At the hybrid DFT (HSE06) level, Sc_Ta in tantalum(V) oxide (Cmmm) (sublattice concentration 1/12) (remark: doubtful: it includes the strain energy of another functional's geometry) shows a substitutional energy of 4.30 eV.